DFT results

formula & space group & system & functional & mode-averaged phonon linewidth normalized by frequency at 300 K with the HSE06 hybrid functional [%] & off-diagonal share of the phonon thermal conductivity at 300 K calculated with HSE06 [%] \\
\hline
FeLi₃O₁₂V₄ & P1, #1 & temperature: 300 & Boltzmann equation in the hybrid HSE06 & 5.9 & 35.57 \\